Tc on Al's site in alpha-Al2O3 [R-3c] (charge 0, spin 1, about C1 symmetry, nucleus: Al with 6 O at 1.85 to 1.99 Å, 3.53 Å from the atom with the most spin) was studied in r2SCAN on HSE06 geometries (remark: the isotropic part lacks core polarization), where its isotropic component of the aluminum-27 hyperfine interaction equals 7.17 MHz and its axial part b of the aluminum-27 hyperfine interaction (A∥ = A_iso + 2b) equals 0.85 MHz.